Computed values

HSE06 without dispersion (on r2SCAN+rVV10's structures) gives brucite (MgO$_2$H$_2$) (scheme: MBD-FI, parts: layers) a HSE06 exfoliation energy without dispersion correction of 9.1 meV/Å^2.

HSE06 without dispersion (on r2SCAN+rVV10's structures) gives GeS [Cmcm, No. 63] (scheme: MBD-FI, parts: layers) a HSE06 exfoliation energy without dispersion correction of 5.5 meV/Å^2.